monoclinic strontium ruthenium zinc oxide (Sr₆Ru₂ZnO₁₂) (#12), +2.4% biaxial strain in the (001) plane; PET-OMAD-S+D3(BJ) (machine-learned potential); energy relative to the unstrained cell: 10.04 meV/atom; mean in-plane stress, positive in tension: 4.786 GPa
rhombohedral FeF3 (R-3c), +1.12% shear strain between [11-20] and [1-100]; MACE-MPA-0 (machine-learned potential); energy relative to the unstrained cell: 0.265 meV/atom; shear stress: 0.526 GPa
willemite-II silicon nitride (#220), +0.5% biaxial strain in the (111) plane; SevenNet-l3i5+D3(BJ) (machine-learned potential); energy relative to the unstrained cell: 0.911 meV/atom; mean in-plane stress, positive in tension: 3.024 GPa
InGa3Al2N6 (Cm), -1% biaxial strain in the (001) plane; PET-OMAD-S (machine-learned potential); energy relative to the unstrained cell: 2.918 meV/atom; mean in-plane stress, positive in tension: -4.031 GPa
orthorhombic hafnium nickel silicide (Hf₂Ni₃Si₄) (#64), +3% biaxial strain in the (001) plane; MACE-MPA-0 (machine-learned potential); energy relative to the unstrained cell: 22.49 meV/atom; mean in-plane stress, positive in tension: 8.380 GPa
tetragonal calcium indium arsenide (Ca₂In₃As₃) (#99), -1% uniaxial strain along [110]; SevenNet-l3i5 (machine-learned potential); energy relative to the unstrained cell: 0.118 meV/atom; uniaxial stress, positive in tension: -0.154 GPa
CdZn3S2Se2 (P3m1), -1.2% uniaxial strain along [1-100]; SevenNet-0+D3(BJ) (machine-learned potential); energy relative to the unstrained cell: 0.556 meV/atom; uniaxial stress, positive in tension: -0.666 GPa
rhombohedral zinc indium aluminum oxide (Zn₃InAlO₆) (#160), -3% biaxial strain in the (0001) plane, other dimensions held; PET-OMAD-S (machine-learned potential); energy relative to the unstrained cell: 25.08 meV/atom; mean in-plane stress, positive in tension: -12.51 GPa
trigonal B₃PSb₂ (#156), +2% biaxial strain in the (0001) plane; SevenNet-0 (machine-learned potential); energy relative to the unstrained cell: 9.031 meV/atom; mean in-plane stress, positive in tension: 4.339 GPa
B1 lead telluride, +1.2% uniaxial strain along [001]; GFN1-xTB (tight binding); energy relative to the unstrained cell: 4.207 meV/atom; uniaxial stress, positive in tension: 3.609 GPa
TiRuIrAl (P4mm), +2.4% biaxial strain in the (110) plane; DFT-r2SCAN; energy relative to the unstrained cell: 20.55 meV/atom; mean in-plane stress, positive in tension: 9.822 GPa
Hg3Bi2S2Cl8 (C2/m), -1% biaxial strain in the (001) plane; PBE+D3(BJ); energy relative to the unstrained cell: 0.848 meV/atom; mean in-plane stress, positive in tension: -0.512 GPa
trigonal zirconium molybdenum nitride (ZrMoN₂) (#164), +0.5% biaxial strain in the (11-20) plane; PET-MAD-S 1.6 (machine-learned potential); energy relative to the unstrained cell: 0.807 meV/atom; mean in-plane stress, positive in tension: 2.373 GPa
2H-Si₀.₅Ge₀.₅, +1% uniaxial strain along [1-100]; DFT-r2SCAN; energy relative to the unstrained cell: 1.096 meV/atom; uniaxial stress, positive in tension: 1.646 GPa
rhombohedral ordered Mg₀.₅Zn₀.₅SnO₃ (#146), +3.6% biaxial strain in the (0001) plane; PBE+D3; energy relative to the unstrained cell: 29.76 meV/atom; mean in-plane stress, positive in tension: 10.76 GPa
rhombohedral antimony (#166), -1% biaxial strain in the (0001) plane; DFT-PBE; energy relative to the unstrained cell: 1.753 meV/atom; mean in-plane stress, positive in tension: -0.847 GPa
1T-HfS2 (P-3m1), +1% uniaxial strain along [11-20]; PET-OMat-S+D3(BJ) (machine-learned potential); energy relative to the unstrained cell: 0.881 meV/atom; uniaxial stress, positive in tension: 1.289 GPa
β-germanium nitride, +1% biaxial strain in the (0001) plane; PET-OMat-S (machine-learned potential); energy relative to the unstrained cell: 3.051 meV/atom; mean in-plane stress, positive in tension: 3.785 GPa
rhombohedral ordered AgTa₀.₅Nb₀.₅O₃ (#146), +3.6% biaxial strain in the (0001) plane, other dimensions held; PET-MAD-S 1.6 (machine-learned potential); energy relative to the unstrained cell: 29.89 meV/atom; mean in-plane stress, positive in tension: 9.879 GPa
rhombohedral ordered Sc₀.₅Al₀.₅N (#166), +2% uniaxial strain along [11-20]; PET-OMat-S (machine-learned potential); energy relative to the unstrained cell: 4.112 meV/atom; uniaxial stress, positive in tension: 6.569 GPa
monoclinic ordered Zr₀.₂₅Ti₀.₇₅O₂ (#8), +3% shear strain between [001] and [010]; PET-OMAD-S+D3(BJ) (machine-learned potential); energy relative to the unstrained cell: 1.572 meV/atom; shear stress: 1.400 GPa
B1 lithium hydride, -1% biaxial strain in the (001) plane; AM05; energy relative to the unstrained cell: 0.512 meV/atom; mean in-plane stress, positive in tension: -1.024 GPa
monoclinic SnHfSiO₆ (#3), +1% biaxial strain in the (001) plane; DFT-PBEsol; energy relative to the unstrained cell: 0.944 meV/atom; mean in-plane stress, positive in tension: 0.771 GPa
Sn3S2Se (P-3m1), +3.6% shear strain between [0001] and [1-100]; DFT-PBE; energy relative to the unstrained cell: 4.790 meV/atom; shear stress: 1.659 GPa